At the DFT (PBEsol) level, Hg₂SnSiAs₄ (space group I4̄) (remark: without LO-TO splitting) shows a top zone-centre optical mode of 357 cm-1.
According to DFT (PBEsol), the (11-20) surface of Np2NSb (space group R-3m) (10.0 Å film) has a density of states within about 0.2 eV of the Fermi energy of 2.745 states/eV per atom and a spin polarization near the Fermi level of 80.07 %.
According to r2SCAN+D3(BJ)-ATM, Sr₂WAgO₆ (space group C2/m) has a density of states within about 0.4 eV of the Fermi energy of 0.218 states/eV per atom.
According to DFT-LDA, Cd substituting for Ti in C15 TiCo2 (space group Fd-3m) (1 in 8) has a density of states within about 0.4 eV of the Fermi energy of 1.421 states/eV per atom.